Computed values

gas-phase dissociative electron attachment e⁻ + GePhCl3 → GeCl3 + Ph⁻; r2SCAN-D4//ωB97X-D3(BJ) (remark: not checked against measurements); reaction threshold energy from thermochemistry at 0 K: 2.56 eV
wurtzite AlN co-doped with Be (12.5% of cation sites) and Ti (12.5% of cation sites), zero external stress, random alloy modelled by one Al₃₆Be₆Ti₆N₄₈ SQS; r2SCAN (remark: the same calculation in r2SCAN+rVV10 missed its lab check); piezoelectric coupling coefficient kt^2: 11.4 %
(0001) surface of β-Si₃N₄ bearing 6.0 NH₂ and 6.0 NH per square nanometer, band of the antisymmetric C-H stretch of CH3 bonded to Si (4 modes per cell) at the reacting site after the step N-H* + SiMe3Cl → N-SiMe2Cl* + CH4, 1.5 nm² surface cell; rev-vdW-DF2 (remark: not checked against measurements; the product may have lower forms); integrated IR absorption intensity per cell, polarised along the surface normal: 9.2 km/mol
bare Ru(0001), reaction C6H6N* + NH3 → aniline + NH2* at a full inhibitor layer of aniline (bound by aniline → C6H6N* + ½ H2; 1.9 per nm²), 1.57 nm² cell; RPBE//r2SCAN+rVV10 (remark: r2SCAN+rVV10 missed its lab check on layers' densities and losses); activation energy from the adsorbed state: 0.32 eV; energy of the transition state with respect to the separated reactants: 0.23 eV; reaction energy from the separated reactants to the adsorbed products: 0.18 eV; ΔE, separated reactants → separated products: 0.19 eV; product desorption energy: 0.01 eV
gas-phase dissociative ionization e⁻ + Ru(CO)4(NCMe) → Ru(CO)4⁺ + MeCN + 2 e⁻, NCMe: acetonitrile; B2GP-PLYP-D3(BJ)//ωB97X-D3(BJ) (remark: not checked against measurements); reaction threshold energy from thermochemistry at 0 K: 8.72 eV
amorphous SiBCN with 8% H (modelled as Si28B24N54C8H10), one CH4 molecule; r2SCAN on r2SCAN+rVV10 geometries (remark: not checked against measurements; the glass is a bond-switching model; for the intact gas, which may also react with the glass); overall permeation barrier along the optimal minimum-energy path (MEP) through the glass, referenced to the isolated gas species (5-cell median): 2.26 eV
AlNi in Pm3̄m, No. 221, off-center F on the Al site; LAK + defect scattering theory (remark: not checked against measurements); residual resistivity per atomic percent in the dilute limit: 11.5 μΩ cm per at.%
isolated system of one neutral chlorine atom and one neutral krypton atom, ΔE = E_pair − ΣE_atom, lowest electronic state identified; scalar-relativistic r2SCAN (remark: not checked against measurements); interaction energy at a separation of 0.5 Å: 1201.3 eV; interaction energy at a separation of 0.6 Å: 676.9 eV; interaction energy at a separation of 0.7 Å: 418.6 eV; interaction energy at a separation of 0.8 Å: 275.5 eV; interaction energy at a separation of 0.9 Å: 185.5 eV; interaction energy at a separation of 1 Å: 124.9 eV
an isolated pair of neutral Ga and I atoms, lowest electronic state found, classical scattering by the repulsive part of the potential, I striking Ga at rest, by laboratory energy; scalar-relativistic r2SCAN (remark: not checked against measurements); elastic stopping cross section at 282 eV: 603 eV Å²; elastic stopping cross section at 846 eV: 1140 eV Å²; elastic stopping cross section at 2820 eV: 2140 eV Å²; elastic stopping cross section at 8460 eV: 3350 eV Å²
substrate-free Hf₀.₅Zr₀.₅O₂ film 6 cation layers thick, cut parallel to the (001) plane of the monoclinic P21/c crystal, ordering: alternating Hf/Zr planes, biaxial strain: +3%, adsorbates: none; HSE06 on r2SCAN+rVV10 geometries (remark: not checked against measurements; the k-mesh can miss a band edge); depth of the bulk conduction band minimum below the mean vacuum level of the two faces: 2.85 eV
clean (010)-oriented α-MoO₃ slab, ligand transfer O* + CCl4 → O-CCl3* + Cl*, which hands Cl to a top Mo atom (originally bonded to 6 O), 1.29 nm² supercell; r2SCAN+rVV10 (remark: not checked against measurements; the slab may be too thin); adsorption energy of the unreacted molecule (negative = exothermic): -0.29 eV; reaction energy from the separated reactants to the product: 0.31 eV
gas-phase reaction Zn(tfac)2 → Zn(tfac) + tfac, tfac: trifluoroacetylacetonato; ωB97M-V//PBE0-D3(BJ) (remark: not checked against measurements); bond dissociation energy at 298 K (as an enthalpy): 422.8 kJ/mol; G(products) − G(reactants) at 298 K and 1 bar: 358 kJ/mol; G(products) − G(reactants) at 500 K and 1 bar: 312 kJ/mol; G(products) − G(reactants) at 700 K and 1 bar: 266 kJ/mol
isolated Rh adatom at an Sb-alloyed A-type step edge on Rh(111) (Sb in alternate edge sites); transition-state theory on r2SCAN+rVV10 with PBEsol's prefactor (remark: this method missed its lab check on barriers; the adatom is metastable, as it's lower once it enters or rearranges the surface; the slab's magnetism may be an artefact; the added element's arrangement is assumed); intralayer hop rate per path on the terrace, 25 °C: 2.7e+10 s⁻¹; intralayer hop rate per path on the terrace, 100 °C: 6.2e+10 s⁻¹
dissociative electron capture by gaseous AsCl₂(NCO) to give AsCl(NCO) + Cl⁻; PBE0-D3(BJ)//ωB97X-D3(BJ) (remark: not checked against measurements); reaction threshold energy from thermochemistry at 0 K: -0.35 eV
first-order saddle point along the gas-phase silylation pathway from Ir(CH₂CHCH₂)(CO)₃ + Si₂H₆ to Ir(SiH₃)(CO)₃ + SiH₃CH₂CHCH₂, step 2 of 2 along the singlet reaction coordinate; ωB97X-D3(BJ); Si–C distance (bond formed in the reaction): 2.11 Å; MBO of the Si–C bond that forms in the reaction: 0.76
dangling bond on an As atom back-bonded to one As, one Ga and one In, near the interface between Al₂O₃ and In₀.₅Ga₀.₅As(001) terminated by As, 1.3 Å into the In0.5Ga0.5As from interface 1, the upper As-terminated (001) face of In0.5Ga0.5As against Al2O3, total charge 0, reaction: As• + H2 → As-H + H; r2SCAN + harmonic transition-state theory (remark: one path at one site in one model; the released atom ends up bonded, not free; the reactants have a lower arrangement; only H's modes are counted; no tunnelling; not checked against measurements); KIE (kH/kD) of the forward reaction at 125 °C: 5.4; KIE (kH/kD) of the forward reaction at 400 °C: 3.0
polar orthorhombic (Pca21) Hf0.5Zr0.5O2 with Sc on 6.25% of the cation sites and F on 3.12% of the anion sites, stress-free, one quasi-random Hf15Zr15Sc2O62F2 cell, uniform polarization reversal with the polar and spacer layers swapping roles; r2SCAN+rVV10 (remark: not checked against measurements); energy difference between the reversed and initial states at fixed dopant positions: 34.5 meV per formula unit; half of the polarisation reversal 2P_s along the c-axis: 51.7 μC/cm²
MeSH adsorbed on TiN(111), with a full layer of NH in the places of the next N, adsorbed without dissociation, 1.08/nm²; vdW-DF2 (remark: not checked against measurements; an idealized termination); ΔE_ads (negative means binding): -0.29 eV
five-coordinate site of α-AlF₃(011̄2), ligand transfer F* + BCl3 → Cl* + BFCl2, which hands Cl to a top Al atom (originally bonded to 5 F), 1.92 nm² supercell; RPBE//r2SCAN+rVV10 (remark: not checked against measurements; the ligand ends on another atom); E_rxn, isolated reactants to isolated products: -0.12 eV; desorption energy (E_des) of the gas-phase product: -0.75 eV
AsH₃ on Si(100)-(2×1) where every dimer carries one OH on one atom and one H on the other, the OH always on the same side of the row, adsorbed without dissociation, 0.85/nm²; rev-vdW-DF2//r2SCAN+rVV10 (remark: not checked against measurements); ΔE_ads (negative means binding): -0.27 eV
H* + SiI* → Si* + HI* on Mo(321); r2SCAN+rVV10//rev-vdW-DF2 (remark: not checked against measurements); energy of reaction with all species adsorbed separately: 0.28 eV
amorphous In-Ga-Zn-O (In:Ga:Zn = 1:3:2), hydroxyl's H at an O vacancy holding two H (charge +2); LAK on r2SCAN geometries (remark: such values missed their lab check, which had only other elements; a learned potential made the glass; some sites include a lasting rearrangement of the glass); ²H C_Q magnitude (mean of 6 sites): 0.249 MHz; min abs(C_Q) for ²H over 6 sites: 0.200 MHz; max abs(C_Q) for ²H over 6 sites: 0.285 MHz; 1σ variation over 6 sites in the unsigned ²H NMR quadrupolar coupling C_Q: 0.036 MHz
oxygen vacancy in Ru(0001)/amorphous Al₂O₃/Ru(0001) capacitor stack, site in the amorphous Al₂O₃ film with 3 Al bonds, 7.5 Å from the electrode's outermost plane at interface 2, 10.5×10¹³ cm⁻²; HSE06 (remark: one site in one model; the charge is unsure; run without spin); equilibrium defect charge state at the electrode's Fermi level: 2 e
indium gallium oxide (amorphous, 3 In per 1 Ga), O atom (of a hydroxyl; neighbours In at 2.18 Å (which has 6 O), In at 2.23 Å (6 O), In at 2.30 Å (5 O); H at 0.994 Å; 0.99 Å from the defect) at interstitial H (charge -1; as a hydroxyl; nearest metals In at 2.7 Å, In at 2.7 Å, In at 2.7 Å, In at 2.8 Å and In at 2.9 Å); HSE06 on r2SCAN geometries (remark: such values missed their lab check; a learned potential made the glass; it may ionize in a larger cell; metals trap two of the electrons, and in HSE06 such forms are almost never as stable as charge +1); electric quadrupole coupling constant C_Q of the O-17 nucleus: -4.17 MHz; EFG asymmetry parameter η: 0.32